Calculated properties

crystal  symmetry  theory  formation enthalpy [eV/atom]
rhombohedral Al<sub>5</sub>In<sub>2</sub>As<sub>4</sub>P<sub>3</sub>  R3m, no. 160  DFT-PBEsol  -0.38